Calculated properties

Crystal  System  Method  Remark  Binding energy to a neighbouring Nb vacancy (positive if they attract) [eV]  Barrier to hop into a neighbouring Nb vacancy [eV]
Nb-site Ag in amorphous Ni60Nb40  site average  RPBE on r²SCAN geometries  not checked against measurements; a learned potential made the glass; only 2 sites gave a value; sites were chosen for an easy hop of the host's atom  -0.03  0.69